We ran DFT (r2SCAN) on the HfCu6Zn2Ga4(0 0 1) surface (Immm) (remark: on the HfCu2Ga2 side of (001), with the saddle 0.41 eV below the gas) and found that its NH3 dissociation barrier starting from the gas-phase molecule at the r2SCAN level is 0.00 eV. When the Th4Si3Bi(01-18) surface (R-3m) is calculated with DFT (r2SCAN) (remark: on (01−18), with the saddle 0.13 eV below the gas), the NH3 dissociation barrier starting from the gas-phase molecule at the r2SCAN level is 0.00 eV.